Calculated properties

Task: estimate the DD-r²SCAN result for a P–vacancy defect pair (P(Ge)–V(Si)) in zinc-blende SiGe (an ordered alloy, in its lowest form at each charge) (remark: the spin is unsure; not checked against measurements).
Answer: charge-state transition level (−1/0) referenced to the VBM 0.42 eV, shift per unit pressure of the (0/-1) defect level measured from the valence band edge, E_T − E_V -1 meV/GPa and pressure coefficient of the (0/-1) transition level relative to the conduction band, as depth below the CBM -16 meV/GPa

Q: What does ωB97M-V/C-PCM//B3LYP-D4 give for the wet-etch step in which HF in water breaks the B-N bond of the SiBN cluster model B(OH)2-NHSiH3 (3 further explicit waters, etchant at 1 mol/L, associative path) (remark: this method missed its lab check)?
A: The effective activation Gibbs energy at 25 °C (maximum rise above the lowest preceding minimum, reactants included) is 80.4 kJ mol⁻¹ and the log10 of the Eyring rate constant per bond (s⁻¹) at 25 °C and 1 M etchant is -1.3.

Q: What does PBEsol on rescaled r²SCAN geometries give for the Zn-C pair (Zn on Cu's site and interstitial C) in Cu (Fm-3m) (108-site supercell, 2.03 Å apart, sharing 4 host neighbours, C beside 5 Cu) (remark: not checked against measurements)?
A: The binding energy (positive for attraction) is -0.270 eV.

Task: estimate the DD-RSH-CAM result for interstitial Co in ScAl7N8 (Cm) (an ordered alloy) (remark: a lower state may be missing; this method missed its lab check on levels).
Answer: luminescence band width at room temperature for capture of a hole by the defect with charge +1 0.62 eV